At the r2SCAN with HSE06 band edges level, a vacant magnesium site (Va$_{\mathrm{Mg}}$) in MgBeSn$_{2}$P$_{4}$ [I$\bar{4}$] (defect formation energy minimized over growth conditions) (remark: further charges may be stable) shows a defect formation energy of the +2 charge state for E$_{F}$ at the valence band edge of 1.11 eV, a defect formation energy of the +1 charge state for E$_{F}$ at the valence band edge of 1.52 eV, a defect formation energy of the 0 charge state for E$_{F}$ at the valence band edge of 2.29 eV, a defect formation energy of the -1 charge state for E$_{F}$ at the valence band edge of 3.51 eV and a defect formation energy of the -2 charge state for E$_{F}$ at the valence band edge of 4.45 eV.

According to DFT-HSE06, a (101) slab of CuBe$_{2}$GaSe$_{4}$ [I$\bar{4}$2m] (terminated by a half layer of Cu, with Se beneath, from the bulk band edges) has an electron affinity of 3.0 eV.

At the DFT-r2SCAN level, SrNb$_{5}$Se$_{8}$ [C2/m] shows an enthalpy of formation of -1.1 eV atom⁻¹.

According to DFT-HSE06, phosphorus incorporated on the tellurium sublattice neighboring gallium incorporated on the cadmium sublattice (P$_{\mathrm{Te}}$–Ga$_{\mathrm{Cd}}$) in zinc-blende CdTe has an association energy (positive means attraction) for E$_{F}$ = E$_{v}$ + E$_{g}$/2 of 0.61 eV, an association energy (positive means attraction) for n-type limit, E$_{F}$ = E$_{c}$ of 0.61 eV and an association energy (positive means attraction) for neutral defects of 2.12 eV.

According to DFT-r2SCAN, a (001) slab of Mn$_{2}$CoGa [Imm2] (MnCo-terminated, with Mn beneath) has a work function Φ of 4.4 eV.

According to DFT-HSE06, magnesium incorporated on the copper sublattice (Mg$_{\mathrm{Cu}}$) in CuHg$_{2}$AlSe$_{4}$ [I$\bar{4}$] has a transition level ε(+/0) measured from the VBM of 0.87 eV and a transition level ε(+/0) measured down from the CBM of 0.00 eV.

According to DFT-HSE06, the (010) surface of AgGaTeSe [Cc] (ending in AgTe over GaSe, from the bulk band edges) has an ionization potential of 5.6 eV.

According to r2SCAN+rVV10, a (001) slab of Mg(NH$_{3}$)(H$_{5}$BN)$_{2}$ [P2$_{1}$/c] (terminated by N (out of NH), with a half layer of H, H (out of NH) and HB beneath) has a perpendicular relaxation of the outermost nitrogen atoms away from the slab's central plane of 0.13 Å.

According to DFT-r2SCAN, a (10$\bar{1}$0) slab of Y$_{2}$Ru$_{3}$Ir [P6$_{3}$/mmc] (Y$_{2}$Ru-terminated, with 2 Ru beneath) has a work function Φ of 3.1 eV.

At the DFT-r2SCAN level, a (10$\bar{1}$1) slab of HfNbC$_{2}$ [R$\bar{3}$m] (Hf-terminated, with C beneath) shows a work function Φ of 3.2 eV.

At the r2SCAN with HSE06 band edges level, lithium incorporated on the zinc sublattice (Li$_{\mathrm{Zn}}$) in BaZn$_{3}$V$_{2}$O$_{8}$(OH)$_{2}$ [R$\bar{3}$m] (defect formation energy minimized over growth conditions) (remark: further charges may be stable; By its imaginary polar vibration the perfect crystal would distort at 0 K, and these numbers are for the undistorted form) shows a defect formation energy of the -1 charge state for E$_{F}$ at the valence band edge of 2.40 eV.

According to PBE0, silicon incorporated on the gallium sublattice neighboring nitrogen incorporated on the oxygen sublattice (Si$_{\mathrm{Ga}}$–N$_{\mathrm{O}}$) in beta-Ga$_{2}$O$_{3}$ [C2/m] has an association energy (positive means attraction) for (N$_{\mathrm{O}}$-Si$_{\mathrm{Ga}}$)[2+] formed from N$_{\mathrm{O}}$[+] + Si$_{\mathrm{Ga}}$[+] of -0.76 eV, an association energy (positive means attraction) for (N$_{\mathrm{O}}$-Si$_{\mathrm{Ga}}$)[+] formed from N$_{\mathrm{O}}$[0] + Si$_{\mathrm{Ga}}$[+] of -0.10 eV and an association energy (positive means attraction) for (N$_{\mathrm{O}}$-Si$_{\mathrm{Ga}}$)[0] formed from N$_{\mathrm{O}}$[-] + Si$_{\mathrm{Ga}}$[+] of 0.47 eV.